Q: What does Boltzmann equation in r²SCAN give for AuBiAs6P8 (space group Pnma) (temperature: 300)?
A: The mean phonon Γ/ω (r2SCAN, 300 K) is 3.1 %.

Q: What does Boltzmann equation in r²SCAN give for ZnPbP14 (space group Pnma)?
A: The mean phonon Γ/ω (r2SCAN, 300 K) is 1.1 %.

Q: What does Boltzmann equation in r²SCAN give for Na5Mg7Ag2Sb7 (space group Pm) (temperature: 300)?
A: The mean phonon Γ/ω (r2SCAN, 300 K) is 11.3 %.

Task: estimate the Boltzmann equation in r²SCAN result for PbDy2Si2S8 (space group C2/c) (temperature: 300).
Answer: mean phonon Γ/ω (r2SCAN, 300 K) 12.7 %

Q: What does DFT-r2SCAN give for Ba2CePtO6 (space group Fm-3m)?
A: The mean phonon Γ/ω (r2SCAN, 300 K) is 1.9 %, the r2SCAN-BTE phonon thermal conductivity at room temperature, maximised over all directions is 5.74 W/(m K), the κ-weighted median phonon MFP (r2SCAN, BTE, 300 K) is 9.2 nm, the average lattice thermal conductivity κL at room temperature without isotope scattering (Boltzmann transport equation, r2SCAN) is 5.78 W/(m K) and the Γ_4ph/Γ_total of heat-carrying phonons at room temperature (r2SCAN, BTE) is 17 %.

Q: What does Boltzmann equation in r²SCAN give for dithallium tritelluride (Tl2Te3) (space group C2/c) (temperature: 300)?
A: The mean phonon Γ/ω (r2SCAN, 300 K) is 17.5 %.

Task: estimate the Boltzmann equation in r²SCAN result for Ga2B4P5O20(PO4) (space group P-4) (temperature: 300).
Answer: mean phonon Γ/ω (r2SCAN, 300 K) 1.2 % and fractional contribution of intermode tunnelling to κph at room temperature from the phonon Boltzmann equation in r2SCAN 6 %